DFT results

Formula  Space group  System  Functional  Remark  Result
CaTlSbBr$_2$Cl$_4$  C2, no. 5  uniaxial strain ∥ [001]: +3%  HSE06  -  calculated minimum direct energy gap 3.924 eV
PbGeP$_2$  I-42d, no. 122  lattice fixed to that of CdGeP$_2$  r²SCAN  -  average nearest-neighbor distance ⟨d$_{NN}$⟩ 2.351 Å; mean distance between the lead site and the 4 closest atoms 2.698 Å
intermetallic V$_5$Cu  Cmmm, no. 65  -  PBEsol  -  cell volume per atom 12.7 Å3/atom
Sr$_2$CaPbTe$_4$ (strontium calcium lead telluride)  P2/m, no. 10  +1.5% uniaxial deformation along [001], cell otherwise fixed  WC  -  calculated electronic band gap 1.99 eV
D022 titanium trialuminide  -  -  BEEF-vdW  -  DOS within ~0.2 eV of E$_F$ 0.449 states/eV per atom; mean magnitude of the group velocity on the Fermi surface 4.537 10⁵ m/s
HfTiSe$_4$ (hafnium titanium selenide)  C2/m, no. 12  -  rVV10  -  formation energy per atom -1.16 eV atom⁻¹
Zr$_2$SnS$_5$Se  P3m1, no. 156  -  SevenNet-0+D3(BJ) (machine-learned potential)  -  Hill shear modulus 23.93 GPa; Hill Young's modulus E$_H$ 61.20 GPa; C$_{11}$ 120.6 GPa; C$_{12}$ 40.45 GPa; C$_{13}$ 19.38 GPa; C$_{33}$ 54.78 GPa
W$_3$MoSe$_8$ (tungsten molybdenum selenide)  P-6m2, no. 187  -1.2% equibiaxial strain in (0001)  PBE0  -  calculated electronic band gap 2.15 eV
Li$_2$ClI  I-42d, no. 122  under biaxial strain of +3% in the (001) plane, other dimensions fixed  PBEsol  -  lowest zone-center optical phonon frequency (negative if imaginary) 56.47 cm^-1; one-third of the trace of the high-frequency dielectric tensor 2.936; static refractive index n(0) averaged over directions 1.714; birefringence (n$_e$ − n$_o$) 0.006
La2AlSi2  Immm  -  r²SCAN  -  calculated electronic band gap 0.00 eV
intermetallic Ni$_2$Sn$_3$  P-3m1, no. 164  lattice fixed to that of Ni$_2$In$_3$  r²SCAN  -  intrinsic resistivity at 300 K 39.5 micro-ohm cm
intermetallic W$_5$MoAl$_2$  P-4m2, no. 115  -  PET-OMAD-S (machine-learned potential)  -  Hill shear modulus 130.4 GPa; Hill Young's modulus E$_H$ 332.2 GPa; C$_{11}$ 481.4 GPa; C$_{12}$ 125.0 GPa; C$_{13}$ 127.0 GPa; C$_{33}$ 479.1 GPa
HfZrSe$_3$Te  P3m1, no. 156  uniaxial strain ∥ [1-100]: -2.25%  N12-SX  -  calculated electronic band gap 0.00 eV
Mo2GaC MAX phase  P63/mmc  -  PET-OMat-S (machine-learned potential)  -  lowest zone-center optical phonon frequency (negative if imaginary) 74.82 cm^-1
GaSbO4  C2/m  -  r²SCAN  -  lowest zone-center optical phonon frequency (negative if imaginary) 110.4 cm^-1; one-third of the trace of the high-frequency dielectric tensor 3.707; static refractive index n(0) averaged over directions 1.925
Hg$_2$SSe  Pmm2, no. 25  -  PBEsol  without LO-TO splitting  top zone-centre optical mode 253 cm^-1
Mg$_3$Pt$_2$ZnSi$_2$ (magnesium platinum zinc silicide)  P3m1, no. 156  -  LDA  -  cell volume per atom 15.8 Å3/atom
Cd2Hg4STe5  P3m1  -  r2SCAN+SOC  -  cell volume per atom 33.5 Å3/atom
Mg2SSe  I-42d  -2% biaxial strain in the (001) plane  LMBJ  -  calculated minimum direct energy gap 4.507 eV
CuAgZnSiSTe$_3$  P1, no. 1  -  optB88-vdW  -  ΔE$_{mix}$ vs. Cm Cu$_2$ZnSiSTe$_3$ and Cm Ag$_2$ZnSiSTe$_3$ 3.986 meV/atom
Ga4Te3Se  P3m1  at 4.5 GPa  r2SCAN+D3(BJ)  -  volume change -10.90 %
MgB2O4  C2/c  -  vdW-DF2  -  CBM effective mass 0.57 mₑ
SnH4  C2/c  at 3 GPa  HSE06+D3  -  lowest zone-center optical phonon frequency (negative if imaginary) 44.96 cm^-1
Mg$_2$Hg$_2$Zn$_3$Te$_7$ (magnesium mercury zinc telluride)  R3m, no. 160  -  PET-OMat-S (machine-learned potential)  -  C$_{44}$ 13.62 GPa; Poisson's ratio from the Hill-averaged bulk and shear moduli 0.318; speed of sound (longitudinal, polycrystalline) 3.208 km/s; v$_t$ (polycrystal) 1.659 km/s; Debye characteristic temperature from elastic data 172.3 K